Calculated properties

crystal & symmetry & method & reflectance at 450 nm [%] & reflectance at 550 nm [%] & reflectance at 633 nm [%] & reflectance at 650 nm [%] \\
\hline
Sr$_{5}$In$_{2}$Al$_{3}$Sn & P$\bar{6}$m2 & r2SCAN meta-GGA & 51 & 53 & 53 & 54 \\
Pd$_{3}$ScS$_{4}$ & Pm$\bar{3}$n & r2SCAN meta-GGA & 47 & 43 & 40 & 39 \\
RhZn$_{3}$ & P6$_{3}$/mmc & r2SCAN meta-GGA & 47 & 57 & 57 & 58 \\
Sr$_{2}$MgAu$_{2}$ & C2/m & r2SCAN meta-GGA & 63 & 68 & 69 & 70 \\
TiNi2Ga2 & Pmmn & r2SCAN meta-GGA & 53 & 50 & 49 & 51 \\
MgRhGe$_{2}$ & Cmcm & r2SCAN meta-GGA & 50 & 52 & 54 & 54 \\
La2Au6Ge3 & P-62m & r2SCAN meta-GGA & 47 & 51 & 52 & 53 \\
CuAu3Al2 & Imma & r2SCAN meta-GGA & 67 & 68 & 69 & 69 \\
PdZnAl & I4mm & r2SCAN meta-GGA & 50 & 54 & 60 & 61 \\
NiCuAu$_{6}$ & I4/mmm & r2SCAN meta-GGA & 56 & 65 & 72 & 73 \\
CuIn & Cmcm & r2SCAN meta-GGA & 74 & 72 & 69 & 70 \\
WPd$_{7}$ & I4/mmm & r2SCAN meta-GGA & 64 & 64 & 69 & 69 \\
Sc4MgIr2Ga & R-3m & r2SCAN meta-GGA & 39 & 37 & 43 & 45 \\
ErPt & Pnma & r2SCAN meta-GGA & 47 & 43 & 46 & 47 \\
Nb2FeB2 & Immm & r2SCAN meta-GGA & 47 & 49 & 52 & 52 \\
half-Heusler MnPtSn & - & r2SCAN meta-GGA & 40 & 33 & 30 & 40 \\
CaPdCuP$_{2}$ & I$\bar{4}$m2 & r2SCAN meta-GGA & 39 & 41 & 42 & 43 \\
La3Au9Sn2 & Immm & r2SCAN meta-GGA & 49 & 61 & 65 & 66 \\
YScNiPt & F$\bar{4}$3m & r2SCAN meta-GGA & 31 & 45 & 51 & 52 \\
Zr$_{2}$Fe$_{12}$P$_{7}$ & P$\bar{6}$ & r2SCAN meta-GGA & 50 & 51 & 53 & 53 \\
La$_{2}$Ir$_{3}$AgGa$_{4}$ & P$\bar{4}$m2 & r2SCAN meta-GGA & 53 & 56 & 52 & 53 \\
PbNb$_{3}$S$_{6}$ & P6$_{3}$/mcm & r2SCAN meta-GGA & 34 & 35 & 37 & 37 \\
Y6RhZn5 & Cmmm & r2SCAN meta-GGA & 45 & 45 & 47 & 47 \\
Y$_{6}$SbTe$_{3}$S$_{2}$ & C2/m & r²SCAN+rVV10 & 24 & 27 & 34 & 37 \\